AM05 gives Al5NP4 [R3m] a hole mass (harmonic mean over directions) of 0.387 m_e. r²SCAN predicts that Ir4Cu3 [R3] (pressure: 20 GPa) has a volume of 12.4 Å³ per atom. GGA-PBEsol predicts that Ti2RuPtGa2 [P-6m2] has a resistivity times mean free path, ρλ (in the basal plane) of 12.94 10⁻¹⁶ Ω m², a resistivity times mean free path, ρλ (along c) of 8.755 10⁻¹⁶ Ω m², a Poisson's ratio (Hill average) of 0.375, a longitudinal speed of sound in a polycrystal of 4.988 km/s, a transverse speed of sound in a polycrystal of 2.234 km/s and an elastic Debye temperature of 307.2 K. LDA gives Cd3Hg2Zn3S8 [P3m1] (pressure: 1.5 GPa) a calculated smallest direct gap of 0.715 eV. PET-OMat-S (machine-learned potential) gives LaNiCuZn [R3m] (remark: without LO-TO splitting) a highest zone-center phonon of 215 cm⁻¹. HSE predicts that CaMg2NP [P4/mmm] has a density of 2.694 g/cm³, a mean distance to the nearest neighbour of 2.317 Å, a lattice constant a of 4.179 Å, a lattice constant c of 4.718 Å and a mean distance from the P site to its 12 nearest neighbours of 3.086 Å. PET-OMat-S (machine-learned potential) predicts that B4PAsSb2 [Pmm2] has a formation energy of 0.19 eV per atom. EV93 predicts that Cs3TaO2S2 [Imm2] (remark: doubtful) has a hole mass (harmonic mean over directions) of 3.201 m_e. r²SCAN gives CoIr7 [Fm-3m] a formation energy of 0.00 eV per atom. HSE gives Ti3Pt4 [I4/mmm] a density of states within about 0.2 eV of the Fermi level of 0.432 states/eV per atom. mBEEF predicts that Cd3Zn4Se7 [R3m] (remark: doubtful: it includes the strain energy of another functional's geometry) has a formation energy of -0.69 eV per atom. PET-OMat-S (machine-learned potential) predicts that Ni3Ga2In [P4/mmm] has a volume of 13.5 Å³ per atom.